{"compound": "amorphous Si3N4 with 4.3 NH2 and 4.3 NH per nm²", "system": "reaction N-H* + Hf(NMe2)4 → N-Hf(NMe2)3* + HNMe2 (first ligand exchange), A = 1.16 nm² per surface cell", "method": "rev-vdW-DF2//r²SCAN+rVV10", "remark": "not checked against measurements; a more strongly bound state lies off this path; one patch of a glass that a learned potential made", "adsorption energy before reaction (negative if bound) [eV]": -0.94}
{"compound": "Co(0001) at zero adsorbate coverage", "system": "etch step NF3(g) → 2 F (each on 3 Co) + NF (on 3 Co) (NF3 breaking its N-F bond), surface area of 0.84 nm² per cell", "method": "rev-vdW-DF2//r²SCAN+rVV10", "remark": "not checked against measurements", "adsorption energy before reaction (negative if bound) [eV]": -0.28, "reaction energy (from the separated reactants to the product) [eV]": -5.63}
{"compound": "hydrogen-terminated silicon (111) with one Si-H bond per top-layer atom", "system": "etch step (*Si)3Si• + SF6(g) → (*Si)3SiF + SF5(g) (the dangling bond taking F from SF6), simulation cell of 1.15 nm²", "method": "HSE06-D3(BJ)//r²SCAN+rVV10", "remark": "not checked against measurements", "adsorption energy before reaction (negative if bound) [eV]": -0.19, "reaction energy (from the separated reactants to the separated products) [eV]": -1.35, "reaction energy (from the separated reactants to the adsorbed products, before desorption) [eV]": -1.60, "desorption energy of the gaseous product [eV]": 0.25}
{"compound": "ZnO(10-10) (wurtzite, P6_3mc, bare surface)", "system": "ligand transfer O* + SF4 → O-SF3* + F*, which hands F to a top Zn atom (originally bonded to 3 O), surface area of 1.34 nm² per cell", "method": "r²SCAN+rVV10", "remark": "not checked against measurements", "adsorption energy before reaction (negative if bound) [eV]": -1.49, "reaction energy (from the separated reactants to the product) [eV]": -1.47}
{"compound": "α-cristobalite SiO2(101) with 4.9 single silanols per nm²", "system": "reaction O-TaCl4* + AlMe3 → O-TaMeCl3* + AlMe2Cl (ligand swap with a co-reactant; following O-H* + TaCl5 → O-TaCl4* + HCl; the grafted Ta is bonded to one O and one OH of the surface), 1.63 nm² cell", "method": "HSE06-D3(BJ)//r²SCAN+rVV10", "remark": "not checked against measurements", "adsorption energy before reaction (negative if bound) [eV]": -1.09, "reaction energy (from the separated reactants to the separated products) [eV]": -0.29, "reaction energy (from the separated reactants to the separated products, at the best site found) [eV]": -0.38, "reaction energy (from the separated reactants to the adsorbed products, before desorption) [eV]": -1.65, "desorption energy of the gaseous product [eV]": 1.36}
{"compound": "H-terminated 4H-SiC(0001)", "system": "reaction Al(CH3)3(g) + H* → Al(CH3)2* + CH4(g) (exchange with a surface group; the two bonds swap partners) at a surface Si atom, A = 0.98 nm² per surface cell", "method": "ωB97M-V//r²SCAN+rVV10 with a CCSD(T) cluster correction", "remark": "not checked against measurements", "adsorption energy before reaction (negative if bound) [eV]": -0.44, "reaction energy (from the separated reactants to the separated products) [eV]": -0.39, "reaction energy (from the separated reactants to the adsorbed products, before desorption) [eV]": -0.56, "desorption energy of the gaseous product [eV]": 0.17}
{"compound": "hydrogen-terminated Si(001)-2×1 surface", "system": "reaction GaCl3(g) + H* → GaCl2* + HCl(g) (exchange with a surface group; the two bonds swap partners) at a surface Ge atom next to Si, A = 2.36 nm² per surface cell", "method": "HSE06-D3(BJ)//r²SCAN+rVV10", "remark": "not checked against measurements", "adsorption energy before reaction (negative if bound) [eV]": -0.84, "reaction energy (from the separated reactants to the separated products) [eV]": -0.16, "reaction energy (from the separated reactants to the adsorbed products, before desorption) [eV]": -0.56, "desorption energy of the gaseous product [eV]": 0.39}
{"compound": "anatase TiO2(101) fluorinated to 10.3 F per nm²", "system": "ligand transfer F* + TiCl4 → Cl* + TiFCl3, which hands Cl to a top Ti atom (originally bonded to 4 O and 2 F), surface area of 1.16 nm² per cell", "method": "ωB97M-V//r²SCAN+rVV10", "remark": "not checked against measurements", "adsorption energy before reaction (negative if bound) [eV]": -0.40, "reaction energy (from the separated reactants to the separated products) [eV]": 0.00, "reaction energy (from the separated reactants to the adsorbed products, before desorption) [eV]": -0.40, "desorption energy of the gaseous product [eV]": 0.41}
{"compound": "amorphous Al2O3 (bare surface)", "system": "etch step HCl(g) → Cl (on 1 Al) + H (on 1 O) (HCl splitting its H-Cl bond, starting over Al and O), simulation cell of 1.11 nm²", "method": "r²SCAN+rVV10", "remark": "not checked against measurements; one patch of a glass that a learned potential made", "adsorption energy before reaction (negative if bound) [eV]": -0.60, "reaction energy (from the separated reactants to the product) [eV]": -2.40}
{"compound": "a-HfO2 with 6.7 F/nm²", "system": "ligand transfer F* + AlH(CH3)2 → H* + AlF(CH3)2, which hands H to a top Hf atom (originally bonded to 5 F and 1 O), surface area of 1.19 nm² per cell", "method": "ωB97M-V//r²SCAN+rVV10", "remark": "not checked against measurements; one patch of a glass that a learned potential made; the surface is metastable, as it has a lower form", "adsorption energy before reaction (negative if bound) [eV]": -1.91, "reaction energy (from the separated reactants to the separated products) [eV]": 0.20, "reaction energy (from the separated reactants to the adsorbed products, before desorption) [eV]": -1.50, "desorption energy of the gaseous product [eV]": 1.70}
{"compound": "LaF3 (0001)", "system": "ligand transfer F* + BCl3 → Cl* + BFCl2, which hands Cl to a top La atom (originally bonded to 9 F), surface area of 1.33 nm² per cell", "method": "RPBE//r²SCAN+rVV10", "remark": "not checked against measurements", "adsorption energy before reaction (negative if bound) [eV]": -0.11, "reaction energy (from the separated reactants to the separated products) [eV]": -0.48, "reaction energy (from the separated reactants to the adsorbed products, before desorption) [eV]": -0.25, "desorption energy of the gaseous product [eV]": -0.22}
{"compound": "Ge(110) with H termination away from the reaction site", "system": "reaction Ge2H6(g) → Ge2H5* + H* (dissociative adsorption) at two bonded surface atoms (bare Ge and bare Ge), A = 1.36 nm² per surface cell", "method": "r²SCAN+rVV10", "remark": "not checked against measurements", "adsorption energy before reaction (negative if bound) [eV]": -0.45, "reaction energy (from the separated reactants to the product) [eV]": -1.83}
{"compound": "fluorinated bixbyite Y2O3(111) slab with a bridging F surface density of 3.1 nm⁻²", "system": "etch step *YF2 + HCl(g) → *YF2-Cl + H (on 1 O) (HCl splitting its H-Cl bond), simulation cell of 1.94 nm²", "method": "r²SCAN+rVV10", "remark": "not checked against measurements", "adsorption energy before reaction (negative if bound) [eV]": -0.42, "reaction energy (from the separated reactants to the product) [eV]": -1.80}
{"compound": "adsorbate-free monoclinic ZrO2(-111)", "system": "etch step PF3(g) → F (on 1 Zr) + PF2 (on 1 O and 2 Zr) (PF3 breaking its P-F bond), simulation cell of 1.33 nm²", "method": "rev-vdW-DF2//r²SCAN+rVV10", "remark": "not checked against measurements; the path starts from an adduct", "adsorption energy before reaction (negative if bound) [eV]": -1.25}
{"compound": "InP(100)-(2×2), ending in P dimers with one H each", "system": "etch step *PH + HI(g) → I (on 1 P) + *PH-H (HI splitting its H-I bond), surface area of 1.39 nm² per cell", "method": "RPBE//r²SCAN+rVV10", "remark": "not checked against measurements", "adsorption energy before reaction (negative if bound) [eV]": -0.01, "reaction energy (from the separated reactants to the product) [eV]": 0.71}